Crystal  Space group  Functional  Result
CrTlK2I6  #148  r2SCAN+U+rVV10  m* of holes parallel to the (001) plane 2.1 m₀; c-axis hole effective mass 2.0 m₀
SrLiTeBr  #166  r2SCAN+rVV10  m* of holes parallel to the (001) plane 0.98 m₀